DFT results

Q: What does DFT (r2SCAN) give for NbN (Pm3̄m) (using the NbO cell parameters)?
A: The min. optical phonon freq. at Γ (imag. as negative) is 170.8 cm⁻¹.

Q: What does DFT (r2SCAN) give for CuPtCaSr (F4̄3m) (using the SrCaPtAu cell parameters)?
A: The min. optical phonon freq. at Γ (imag. as negative) is 52.25 cm⁻¹.

Q: What does hybrid DFT (HSE06) give for BiCu₂Tl (Pmmn)?
A: The min. optical phonon freq. at Γ (imag. as negative) is 33.42 cm⁻¹.

Q: What does DFT (r2SCAN) give for Mg₃HgTe₄ (Amm2)?
A: The min. optical phonon freq. at Γ (imag. as negative) is 24.20 cm⁻¹.

Task: estimate the DFT-PBEsol result for thortveitite-type Sc2Ge2O7 (C2/m) (-1.5% biaxial strain in the (100) plane).
Answer: min. optical phonon freq. at Γ (imag. as negative) -55.19 cm⁻¹

Q: What does BEEF-vdW give for Sc2NbGaC (P4/mmm)?
A: The min. optical phonon freq. at Γ (imag. as negative) is 111.4 cm⁻¹.

Task: estimate the r2SCAN+D3(BJ) result for KHS (P2₁/m) ((001)-plane biaxial strain: +2.4%).
Answer: min. optical phonon freq. at Γ (imag. as negative) 54.24 cm⁻¹, average high-frequency dielectric constant 2.700 and isotropically averaged refractive index n(λ → ∞) 1.643

Q: What does DFT-PBEsol give for PdLiCsO₂ (C2/m)?
A: The min. optical phonon freq. at Γ (imag. as negative) is -28.64 cm⁻¹.

Task: estimate the PET-MAD-S 1.6 (machine-learned potential) result for HfTa₂AsP₂ (Amm2).
Answer: min. optical phonon freq. at Γ (imag. as negative) 119.0 cm⁻¹

Task: estimate the DFT-PBEsol result for Al5C3N (P63mc) (+1% uniaxial strain along [11-20], other dimensions held).
Answer: min. optical phonon freq. at Γ (imag. as negative) 80.37 cm⁻¹, average high-frequency dielectric constant 7.308 and isotropically averaged refractive index n(λ → ∞) 2.703

Task: estimate the DFT-PBEsol result for Ga₂NiFe₅ (I4/mmm) (-3% (100) biaxial strain, out-of-plane dimension fixed).
Answer: min. optical phonon freq. at Γ (imag. as negative) 123.8 cm⁻¹

Task: estimate the DFT-PBEsol result for CdNi₂Ca (R3̄m).
Answer: min. optical phonon freq. at Γ (imag. as negative) 77.18 cm⁻¹

Q: What does hybrid DFT (HSE06) give for AlNiCoNb (F4̄3m) (pressure: 1.5 GPa) (remark: doubtful)?
A: The min. optical phonon freq. at Γ (imag. as negative) is 197.1 cm⁻¹.

Q: What does optPBE-vdW give for VPd (Pmma) (+1.5% uniaxial strain along [100], other dimensions held)?
A: The min. optical phonon freq. at Γ (imag. as negative) is 37.49 cm⁻¹.

Q: What does hybrid DFT (HSE06) give for MnAlPb (I4mm) (remark: doubtful: it relaxed to a cell whose proportions differ from the given one's by over 8%)?
A: The min. optical phonon freq. at Γ (imag. as negative) is 48.44 cm⁻¹.

Q: What does DFT (r2SCAN) give for AgMgF₄ (P2₁/c)?
A: The min. optical phonon freq. at Γ (imag. as negative) is 42.32 cm⁻¹.